DFT results

crystal	symmetry	system	theory	remark	result
GaSeS	P1	neutral vacancy on the Se sublattice (V<sub>Se</sub>) (2-fold site), 36-atom host supercell	SCAN+rVV10	-	computed width of the largest electronic gap close to E<sub>F</sub> 0.895 eV; computed gap between the highest occupied and lowest unoccupied levels 0.895 eV
Ag<sub>3</sub>Sn	I4/mmm	(100) surface plane, 6.3 Å thick film	r²SCAN+D3(BJ)-ATM	-	surface formation energy 1.0 J m⁻²
Zr<sub>4</sub>AuGa	P4/mcc	neutral vacancy on the Ga sublattice (V<sub>Ga</sub>), 24-atom supercell, referenced to the pure elements	r²SCAN+D3(BJ)-ATM	doubtful: it includes the strain energy of another functional's geometry	ΔE<sub>f</sub> 2.9 eV
BiFeAl2O6	R3	-	HSE06	not the ground state	computed width of the largest electronic gap close to E<sub>F</sub> 2.722 eV; computed gap between the highest occupied and lowest unoccupied levels 2.722 eV; largest atomic spin magnetic moment 4.162 μB